DFT results

At the r²SCAN with HSE06 band edges level, the point defect S_P in rhombohedral Ag2 Cd3 P10 in R3m (site multiplicity 9, Wyckoff letter b, coordinates 0.18, 0.82, 0.24) shows a luminescence band width at room temperature for capture of a hole by the defect with charge 0 of 0.35 eV.
According to r²SCAN+rVV10 with HSE06 band edges, the point defect Al_Ge in tetragonal Cd1 Cu2 Ge1 Te4 in I-42m (Δμ at the growth limit of lowest defect ΔHf) has a formation energy (EF = Eg/2) of 0.17 eV.
According to DFT-r2SCAN, monoclinic ordered In0.5Ga1.5O3 in Cm has a first-neighbor distance r(Ga–O) of 1.78 angstrom and a first-neighbor distance r(In–O) of 2.12 angstrom.
At the DFT-HSE06 level, the (100) face of orthorhombic Ba1 O4 Tl1 V1 in Pnma (terminated by Tl over 3 O (out of VO3), V (out of VO3) and Ba2O2, from the bulk band edges) shows a conduction band minimum below the vacuum level of 2.25 eV.
At the r²SCAN with HSE06 band edges level, Sr on Ag's site in AgZn2AlS4 in I-42m shows an E(+/0) - E_VBM of 3.04 eV and an E_CBM - E(+/0) of 0.04 eV.
At the r²SCAN+rVV10 level, the (110) surface of Cs2CrCl4 in I4/mmm (ending in half a plane of Cl over Cs2CrCl2) shows a site-projected magnetic moment of the outermost Cr atoms of 3.36 μB.
According to r²SCAN+rVV10, the (11-20) face of rhombohedral ordered Mg0.5Zn0.5Se in R3m (terminated by MgZnSe2 over MgZnSe2) has a Δz of surface Mg (positive away from the slab center) of -0.30 angstrom and a Δz of surface Zn (positive away from the slab center) of -0.55 angstrom.
At the DFT-r2SCAN level, the neutral point defect V_O in tetragonal Egyptian blue (CaCuSi4O10) in P4/ncc (Wyckoff site 16g, x = 0.01, y = 0.15, z = 0.08, oxygen-rich environment) shows a formation energy without structural relaxation of 5.69 eV and a change in net magnetisation of 0.0 μB.